crystal	theory	remark	density ρ [g/cm^3]
Zr₀.₅₅Ta₀.₂₁Al₀.₁₇Lu₀.₀₇O₁.₉₈ glass	r2SCAN+rVV10	a learned potential made the glass	6.09